MACE-MPA-0 (machine-learned potential) run on CaCdAlSi2 (P3m1) finished: volume = 22.6 Å³ per atom
GGA-PBE run on ordered Cd0.5Hg0.5S (Pmn21) finished: volume = 26.4 Å³ per atom
GGA-PBEsol run on Pt2LiAg3H4 (C2) finished: volume = 11.1 Å³ per atom
MACE-MPA-0 (machine-learned potential) run on ordered Hf0.5Ti0.5Si (Pmmn) finished: volume = 16.2 Å³ per atom
PET-OMat-S (machine-learned potential) run on KLiSnN2 (P-4m2), -1% isotropic strain within the (100) plane finished: volume = 17.4 Å³ per atom
PBE+U run on Bi2Cr2Mn2O9 (Pbam) finished: volume = 15.1 Å³ per atom
r2SCAN+rVV10 run on ordered LiCl0.8Br0.2 (I4/mmm), at 8 GPa finished: volume = 14.6 Å³ per atom
PET-MAD-S 1.6 (machine-learned potential) run on Al3B5As8 (Cm), -1% biaxial strain in the (010) plane finished: volume = 17.1 Å³ per atom
SevenNet-0 (machine-learned potential) run on Co3NiSi4 (R3), -3% strain applied along the [1-100] axis finished: volume = 10.9 Å³ per atom
r2SCAN meta-GGA run on VHfTa2Ge2 (Amm2), at 6 GPa finished: volume = 16.3 Å³ per atom
DFT-LDA run on KBaZrNbO6 (F-43m), +1.6% isotropic strain within the (001) plane finished: volume = 13.6 Å³ per atom
r2SCAN meta-GGA run on SrPd2Sb2 (P4/nmm) finished: volume = 23.5 Å³ per atom